| crystal | symmetry | case | functional | remark | result | lab value |
|---|---|---|---|---|---|---|
| ternary skutterudite Rh2Ge3Se3 | R-3 | - | r2SCAN+rVV10 | - | G 69 GPa; elastic modulus (E) 173 GPa | - |
| monoclinic Mg5Cd3Hf4O16 | C2 | - | r2SCAN+rVV10 | - | formation energy -3.0 eV per atom | - |
| cubic Zn(NO3)2 | Pa-3 | - | HSE | - | formation energy -0.5 eV per atom | formation enthalpy -483.7 kJ/mol (298 K) |
| orthorhombic ZnAlON | Pmn2_1 | - | r²SCAN | - | G 72 GPa; elastic modulus (E) 188 GPa | - |
| tetragonal ThTcCoSi2(105) slab | I-4m2 | no spin | r²SCAN | - | surface energy σ 1.8 J/m2 | - |
| FePtB | Cmcm | - | r²SCAN | - | volume 11 Å^3/atom | - |
| hexagonal CaSb2O6(0001) slab | P6_3/mcm | another cut | r²SCAN | may be polar | surface energy σ 2.1 J/m2 | - |
| cubic ScMgNi4 | F-43m | - | r²SCAN | - | net magnetization 0.0 μ_B/atom | - |
| monoclinic YSnI5 | C2/m | - | r²SCAN | - | volume 45 Å^3/atom | - |
| triclinic Sr3Ru5O15(O2) | P-1 | - | r²SCAN | - | theoretical density 4.92 g/cm^3; cohesive energy 5.01 eV per atom | - |
| rhombohedral BaSnN2(11-23) slab | R-3m | - | r²SCAN | - | ionisation energy 2.9 eV | - |
| orthorhombic Ni9Zn2Ga7 | Cmmm | slab: large | r²SCAN | - | r²SCAN adsorption energy of H -0.46 eV; r2SCAN adsorption energy of H relative to that of CH3 -1.30 eV | - |